We ran PBEsol on SnCu$_{2}$Ag [P$\bar{6}$m2] (-0.8% biaxial strain in the (0001) plane) and found that its atomic volume is 17.2 Å³ per atom.